Formula & Symmetry & Case & Method & Volume per atom [Å³ per atom] \\
\hline
LaCoNiP2 & I-4m2 & +1% biaxial strain in the (001) plane & DFT-PBEsol & 15.5 \\
MgGeN$_2$ & Cm, #8 & - & vdW-DF2 & 12.7 \\